- amorphous InGaZnO4 cooled from the melt at 3 K/ps, In atom (bonded to 4 O at 2.02 to 2.18 Å), undefected host, quenched structure no. 2: r2SCAN (remark: such values missed their lab check, which had only other elements; a learned potential made the glass) QCC C_Q for In-115 -408 MHz, quadrupole asymmetry parameter η 0.25